When gaseous SnMe3F (name: fluorotrimethyltin) is calculated with ωB97M-V//ωB97X-D3(BJ) (remark: the ion is at best metastable), the Sn(5p) character of the attached electron's orbital at the anion's equilibrium geometry is 42 %, the Sn(5s) character of the attached electron's orbital at the anion's equilibrium geometry is 21 %, the C(2p) character of the attached electron's orbital at the anion's equilibrium geometry is 14 %, the F(2p) character of the attached electron's orbital at the anion's equilibrium geometry is 8 %, the H(1s) character of the attached electron's orbital at the anion's equilibrium geometry is 5 % and the C(2s) character of the attached electron's orbital at the anion's equilibrium geometry is 4 %.

When gaseous SnH3(tBu) (name: (tert-butyl)trihydridotin) is calculated with ωB97M-V//ωB97X-D3(BJ) (remark: the ion is at best metastable), the Sn(5p) character of the attached electron's orbital at the anion's equilibrium geometry is 35 %, the H(1s) character of the attached electron's orbital at the anion's equilibrium geometry is 21 %, the C(2p) character of the attached electron's orbital at the anion's equilibrium geometry is 19 %, the Sn(5s) character of the attached electron's orbital at the anion's equilibrium geometry is 13 %, the C(2s) character of the attached electron's orbital at the anion's equilibrium geometry is 4 % and the share of the attached electron's orbital in the relaxed anion not accounted for by the isolated atoms' occupied shells is 8 %.

We ran ωB97M-V//ωB97X-D3(BJ) on gaseous SnMe3(OMe) (name: methoxotrimethyltin) (remark: the ion is at best metastable) and found that its Sn(5p) character of the attached electron's orbital at the anion's equilibrium geometry is 39 %, its Sn(5s) character of the attached electron's orbital at the anion's equilibrium geometry is 19 %, its C(2p) character of the attached electron's orbital at the anion's equilibrium geometry is 14 %, its O(2p) character of the attached electron's orbital at the anion's equilibrium geometry is 12 %, its H(1s) character of the attached electron's orbital at the anion's equilibrium geometry is 5 % and its C(2s) character of the attached electron's orbital at the anion's equilibrium geometry is 4 %.

When gaseous SnF(NH2)3 (name: triamidofluorotin) is calculated with ωB97M-V//ωB97X-D3(BJ), the Sn(5p) character of the attached electron's orbital at the anion's equilibrium geometry is 28 %, the N(2p) character of the attached electron's orbital at the anion's equilibrium geometry is 27 %, the Sn(5s) character of the attached electron's orbital at the anion's equilibrium geometry is 26 %, the F(2p) character of the attached electron's orbital at the anion's equilibrium geometry is 7 %, the share of the attached electron's orbital in the relaxed anion not accounted for by the isolated atoms' occupied shells is 6 % and the excess-electron orbital RMS radius (optimised anion) is 2.1 angstrom.

When gaseous SnMe3(OH) (name: hydroxotrimethyltin) is calculated with ωB97M-V//ωB97X-D3(BJ) (remark: the ion is at best metastable), the Sn(5p) character of the attached electron's orbital at the anion's equilibrium geometry is 39 %, the Sn(5s) character of the attached electron's orbital at the anion's equilibrium geometry is 18 %, the O(2p) character of the attached electron's orbital at the anion's equilibrium geometry is 12 %, the C(2p) character of the attached electron's orbital at the anion's equilibrium geometry is 11 %, the H(1s) character of the attached electron's orbital at the anion's equilibrium geometry is 6 % and the C(2s) character of the attached electron's orbital at the anion's equilibrium geometry is 4 %.

When gaseous SnFCl (name: chlorofluorotin) is calculated with ωB97M-V//ωB97X-D3(BJ), the Sn(5p) character of the attached electron's orbital at the anion's equilibrium geometry is 89 %, the Cl(3p) character of the attached electron's orbital at the anion's equilibrium geometry is 5 % and the excess-electron orbital RMS radius (optimised anion) is 2.1 angstrom.

When gaseous SnMe2(OH)2 (name: dihydroxodimethyltin) is calculated with ωB97M-V//ωB97X-D3(BJ), the Sn(5p) character of the attached electron's orbital at the anion's equilibrium geometry is 39 %, the O(2p) character of the attached electron's orbital at the anion's equilibrium geometry is 24 %, the Sn(5s) character of the attached electron's orbital at the anion's equilibrium geometry is 21 %, the H(1s) character of the attached electron's orbital at the anion's equilibrium geometry is 5 %, the share of the attached electron's orbital in the relaxed anion not accounted for by the isolated atoms' occupied shells is 7 % and the excess-electron orbital RMS radius (optimised anion) is 2.2 angstrom.

We ran ωB97M-V//ωB97X-D3(BJ) on gaseous SnH (name: tin monohydride) and found that its Sn(5p) character of the attached electron's orbital at the anion's equilibrium geometry is 100 % and its excess-electron orbital RMS radius (optimised anion) is 2.2 angstrom.

We ran ωB97M-V//ωB97X-D3(BJ) on gaseous SnMe2(SiH3) (name: dimethyl(silyl)tin) and found that its Sn(5p) character of the attached electron's orbital at the anion's equilibrium geometry is 55 %, its Sn(5s) character of the attached electron's orbital at the anion's equilibrium geometry is 21 %, its H(1s) character of the attached electron's orbital at the anion's equilibrium geometry is 7 %, its C(2p) character of the attached electron's orbital at the anion's equilibrium geometry is 7 %, its Si(3p) character of the attached electron's orbital at the anion's equilibrium geometry is 5 % and its excess-electron orbital RMS radius (optimised anion) is 2.1 angstrom.

When gaseous SnH3(OSiMe3) (name: trihydrido(trimethylsiloxo)tin) is calculated with ωB97M-V//ωB97X-D3(BJ), the Sn(5p) character of the attached electron's orbital at the anion's equilibrium geometry is 47 %, the Sn(5s) character of the attached electron's orbital at the anion's equilibrium geometry is 18 %, the H(1s) character of the attached electron's orbital at the anion's equilibrium geometry is 17 %, the O(2p) character of the attached electron's orbital at the anion's equilibrium geometry is 11 % and the excess-electron orbital RMS radius (optimised anion) is 2.1 angstrom.

We ran ωB97M-V//ωB97X-D3(BJ) on gaseous SnMe(NH2) (name: amido(methyl)tin) and found that its Sn(5p) character of the attached electron's orbital at the anion's equilibrium geometry is 89 %, its N(2p) character of the attached electron's orbital at the anion's equilibrium geometry is 6 % and its excess-electron orbital RMS radius (optimised anion) is 2.3 angstrom.

We ran ωB97M-V//ωB97X-D3(BJ) on gaseous SnH2Br (name: bromodihydridotin) and found that its Sn(5p) character of the attached electron's orbital at the anion's equilibrium geometry is 51 %, its Sn(5s) character of the attached electron's orbital at the anion's equilibrium geometry is 21 %, its H(1s) character of the attached electron's orbital at the anion's equilibrium geometry is 14 %, its Br(4p) character of the attached electron's orbital at the anion's equilibrium geometry is 12 % and its excess-electron orbital RMS radius (optimised anion) is 2.0 angstrom.

When gaseous SnH2Et (name: ethyldihydridotin) is calculated with ωB97M-V//ωB97X-D3(BJ), the Sn(5p) character of the attached electron's orbital at the anion's equilibrium geometry is 63 %, the Sn(5s) character of the attached electron's orbital at the anion's equilibrium geometry is 19 %, the H(1s) character of the attached electron's orbital at the anion's equilibrium geometry is 9 %, the C(2p) character of the attached electron's orbital at the anion's equilibrium geometry is 7 % and the excess-electron orbital RMS radius (optimised anion) is 2.0 angstrom.

When gaseous SnH2F2 (name: difluorodihydridotin) is calculated with ωB97M-V//ωB97X-D3(BJ), the Sn(5p) character of the attached electron's orbital at the anion's equilibrium geometry is 51 %, the Sn(5s) character of the attached electron's orbital at the anion's equilibrium geometry is 22 %, the F(2p) character of the attached electron's orbital at the anion's equilibrium geometry is 17 %, the H(1s) character of the attached electron's orbital at the anion's equilibrium geometry is 6 % and the excess-electron orbital RMS radius (optimised anion) is 1.8 angstrom.

When gaseous SnH3(SiMe3) (name: trihydrido(trimethylsilyl)tin) is calculated with ωB97M-V//ωB97X-D3(BJ) (remark: the ion is at best metastable), the Sn(5p) character of the attached electron's orbital at the anion's equilibrium geometry is 26 %, the H(1s) character of the attached electron's orbital at the anion's equilibrium geometry is 21 %, the Si(3p) character of the attached electron's orbital at the anion's equilibrium geometry is 18 %, the Sn(5s) character of the attached electron's orbital at the anion's equilibrium geometry is 12 %, the Si(3s) character of the attached electron's orbital at the anion's equilibrium geometry is 10 % and the share of the attached electron's orbital in the relaxed anion not accounted for by the isolated atoms' occupied shells is 7 %.

We ran ωB97M-V//ωB97X-D3(BJ) on gaseous SnHEt2 (name: diethylhydridotin) and found that its Sn(5p) character of the attached electron's orbital at the anion's equilibrium geometry is 59 %, its Sn(5s) character of the attached electron's orbital at the anion's equilibrium geometry is 19 %, its C(2p) character of the attached electron's orbital at the anion's equilibrium geometry is 12 %, its H(1s) character of the attached electron's orbital at the anion's equilibrium geometry is 6 % and its excess-electron orbital RMS radius (optimised anion) is 2.0 angstrom.

When gaseous Sn(NH2)2 (name: diamidotin) is calculated with ωB97M-V//ωB97X-D3(BJ), the Sn(5p) character of the attached electron's orbital at the anion's equilibrium geometry is 88 %, the N(2p) character of the attached electron's orbital at the anion's equilibrium geometry is 7 % and the excess-electron orbital RMS radius (optimised anion) is 2.3 angstrom.

We ran ωB97M-V//ωB97X-D3(BJ) on gaseous SnH3I (name: trihydridoiodotin) and found that its Sn(5p) character of the attached electron's orbital at the anion's equilibrium geometry is 39 %, its I(5p) character of the attached electron's orbital at the anion's equilibrium geometry is 28 %, its Sn(5s) character of the attached electron's orbital at the anion's equilibrium geometry is 17 %, its H(1s) character of the attached electron's orbital at the anion's equilibrium geometry is 12 % and its excess-electron orbital RMS radius (optimised anion) is 2.4 angstrom.